Crystal  Space group  System  Theory  Remark  Result
MnMgP$_2$O$_7$  C2, #5  at 300 K  r2SCAN+U  -  50% thermal conductivity accumulation frequency 169 1/cm; 90% thermal conductivity accumulation frequency 467 1/cm
Au$_3$PoO$_6$  C2/m, #12  -  r2SCAN shifted to the HSE06 gap  -  real part of the complex refractive index at 589 nm 1.40
Zn$_4$Au$_2$Cu$_3$  C2/m, #12  -  DFT (r2SCAN)  -  V$_{zz}$ at the Au nucleus -3.52 ×10²¹ V/m²; η of the EFG at Au 0.68; unsigned quadrupole coupling constant (QCC) of Au 46.6 MHz; highest-frequency Au NQR line 25.0 MHz
WMn3Pd12  P4/mmm  -  r2SCAN + spin-orbit coupling  -  MAE/V 0.85 MJ/m³; E$_{MCA}$ 0.42 meV per magnetic atom; magnetocrystalline anisotropy field μ₀H_A 3.1 T; magnetic hardness parameter κ 1.48; theoretical maximum energy product 97 kJ/m³
thallium indium disulfide-III  -  holes  HSE06 + spin-orbit coupling  -  maximum power factor per unit relaxation time (PF/τ) at 900 K 27 ×10¹⁰ W/(m K² s)
Au$_2$PdMg$_3$  P4/mmm, #123  Mössbauer signal from 197Au nuclei  DFT (r2SCAN)  -  quadrupole splitting ΔE$_Q$ of Au -0.07 mm/s; V$_{zz}$ at the Au nucleus -0.69 ×10²¹ V/m²; η of the EFG at Au 0.00
RhLaSr$_2$Ba  P4/mmm, #123  -  DFT (r2SCAN)  -  lowest bulk plasmon energy 4.56 eV; width of the transparency window above the plasmon 0.00 eV
Ti2Mn  Cmcm  -  DFT (r2SCAN)  The state that began with all its spins parallel has moments of quite other sizes, and lies 60 meV per spin above this order in r2SCAN, which is far more than in the model. So its spins don't follow the model, and none of these values can be relied on  mean spins by Hirshfeld partitioning (Mn) 0.71 μB
Ca$_3$PN  Pnma, #62  -  DFT (r2SCAN)  -  polaron mass for holes 1.1 mₑ
Na2Ca2(CO3)3  Amm2  at 300 K  DFT (r2SCAN)  -  % of heat-carrying phonon scattering from 4ph processes 13; wave-like tunneling share of κ$_L$ in percent 24
Ba$_5$Si$_2$Sb  I4/mcm, #140  -  DFT (r2SCAN)  -  formation energy from the elements -0.7 eV atom⁻¹
Al$_8$Mn$_4$Lu  I4/mmm, #139  -  r2SCAN + spin-orbit coupling  -  MAE/V -0.22 MJ/m³; E$_{MCA}$ -0.067 meV per magnetic atom
PdBa$_6$As$_2$  C2/m, #12  -  r2SCAN+rVV10  -  formation energy from the elements -0.8 eV atom⁻¹
Mg$_6$GeO$_8$  Fm$\bar{3}$m, #225  Sb-on-Ge substitution ($\mathrm{Sb_{Ge}}$)  r2SCAN with HSE06 band edges  -  number of unpaired electrons (q = -1) 0.00
cubic Sc2O3  Ia-3  Al on Sc's site, site 8a at 0 0 0, in the growth that favours it most  r2SCAN with HSE06 band edges  -  E$_{form}$ (E$_F$ at midgap) 0.65 eV
Al$_4$Co$_2$Fe  I4/mmm, #139  -  r2SCAN + spin-orbit coupling  -  orbital contribution to the Fe magnetic moment with spins oriented along the c axis 0.032 μB; orbital contribution to the Co magnetic moment with spins oriented along the c axis 0.035 μB; m$_L$(Fe) with spins along the a direction 0.040 μB; m$_L$(Co) with spins along the a direction 0.035 μB
Sr$_7$ZrB$_6$O$_{18}$  R$\bar{3}$, #148  Nb-on-Zr substitution ($\mathrm{Nb_{Zr}}$)  r2SCAN with HSE06 band edges  -  ZPL position for hole capture by a center of charge 0 3.54 eV; reorganization energy for hole capture by the q = 0 defect 1.23 eV; avg. phonon energy (h⁺ capture at q = 0) 84 meV; lower bound on the Huang–Rhys factor S for hole capture in charge state 0 14.6; classical hole capture barrier (q = 0) 1.08 eV; photoluminescence peak energy for radiative recombination of a valence-band hole with the defect in charge state 0 2.31 eV
Co4Ni2Ir3  C2/m  -  DFT (r2SCAN)  -  η of the EFG at Ni 0.23
Au$_2$SrS$_4$  I4$_1$/a, #88  Mössbauer signal from 197Au nuclei  DFT (r2SCAN)  -  quadrupole splitting ΔE$_Q$ of Au 2.63 mm/s; V$_{zz}$ at the Au nucleus 24.5 ×10²¹ V/m²; η of the EFG at Au 0.23
monoclinic BiSe$_2$(100) contacted by tetragonal Ni$_3$P(110)  -  -  r2SCAN+rVV10 with HSE06 band edges  this method failed a lab check: a barrier's change between two metals on one substrate  n-type Schottky barrier 0.66 eV; p-type Schottky barrier 0.04 eV
monoclinic NbAs$_2$(20$\bar{1}$)/hexagonal Pd$_2$Si(10$\bar{1}$0) interface  -  -  r2SCAN+rVV10  -  interfacial work of separation 2.17 J m-2; shortest nearest-neighbour distance across the interface 2.43 Å; work function of NbAs$_2$ minus that of Pd$_2$Si 0.43 eV
Sn$_3$PtY$_3$  C2/m, #12  -  DFT (r2SCAN)  -  V$_{zz}$ at the Pt nucleus 11.8 ×10²¹ V/m²; η of the EFG at Pt 0.83
Sr2Pd4AuSb3  P-4m2  -  DFT (r2SCAN)  -  η of the EFG at Sr 0.35; unsigned quadrupole coupling constant (QCC) of Sr 0.377 MHz; highest-frequency Sr NQR line 0.062 MHz; V$_{zz}$ at the Au nucleus 13.1 ×10²¹ V/m²; η of the EFG at Au 0.00
HfTiMn2  P4/mmm  -  DFT (r2SCAN)  -  Curie point 1020 K; mean-field ordering temperature 1260 K; Weiss temperature 1260 K; bandwidth of spin-wave excitations 619 meV; spin-wave stiffness constant D 1140 meV Å²; exchange stiffness constant A$_{ex}$ 25 pJ/m
szomolnokite (FeSO$_4$·H$_2$O)  -  at 300 K  r2SCAN+U  -  % of heat-carrying phonon scattering from 4ph processes 16; wave-like tunneling share of κ$_L$ in percent 11
ABW-type AlRbSiO$_4$  -  Mn-on-Al substitution ($\mathrm{Mn_{Al}}$), in the growth that favours it most  r2SCAN with HSE06 band edges  -  formation energy (charge 0, Fermi level at VBM) 0.69 eV
SnAl$_2$Ca$_6$  Immm, #71  -  DFT (r2SCAN)  -  bare plasma frequency ω$_{pl}$ 1.96 eV; √⟨v_F²⟩ 3.27 ×10⁵ m/s; ρλ 52.3 ×10⁻¹⁶ Ω m²; minimum unscreened plasma frequency 0.98 eV; maximum plasma frequency 2.83 eV; ρλ product along the best axis 35.0 ×10⁻¹⁶ Ω m²
Fdd2 Au2O3(010) on Pnnm FeSe2(001)  -  -  r2SCAN+rVV10 with HSE06 band edges  -  valence band offset ΔE$_v$ (positive if lower in FeSe$_2$) -0.47 eV; conduction band offset ΔE$_c$ (positive if lower in FeSe$_2$) 0.45 eV
Ga$_7$Se$_{10}$  R32, #155  -  r2SCAN + spin-orbit coupling  The holes are so heavy that they may hop rather than move in bands, which the calculation assumes  Seebeck coefficient S of the undoped material at 900 K -807 uV/K
BaGa$_2$O$_4$ (barium gallate)  P6$_3$22, #182  holes  HSE06 + spin-orbit coupling  The holes are so heavy that they may hop rather than move in bands, which the calculation assumes  thermoelectric power (TEP) at 300 K with doping of 1e+18 per cubic centimetre 818 uV/K; thermoelectric power (TEP) at 300 K with doping of 1e+19 per cubic centimetre 620 uV/K; thermoelectric power (TEP) at 300 K with doping of 1e+20 per cubic centimetre 424 uV/K; thermoelectric power (TEP) at 300 K with doping of 1e+21 per cubic centimetre 235 uV/K
Ba$_7$PdB$_6$O$_{18}$  R$\bar{3}$, #148  holes  HSE06 + spin-orbit coupling  The holes are so heavy that they may hop rather than move in bands, which the calculation assumes  thermoelectric power (TEP) at 600 K with doping of 1e+18 per cubic centimetre 791 uV/K; thermoelectric power (TEP) at 600 K with doping of 1e+19 per cubic centimetre 593 uV/K; thermoelectric power (TEP) at 600 K with doping of 1e+20 per cubic centimetre 394 uV/K; thermoelectric power (TEP) at 600 K with doping of 1e+21 per cubic centimetre 192 uV/K
baddeleyite-type niobium oxynitride  P2$_1$/c, #14  antisite O on the N sublattice ($\mathrm{O_{N}}$), in equilibrium with the phases into which the crystal would decompose  r2SCAN with HSE06 band edges  further charges may be stable  E$_{form}$ (E$_F$ at midgap) -1.06 eV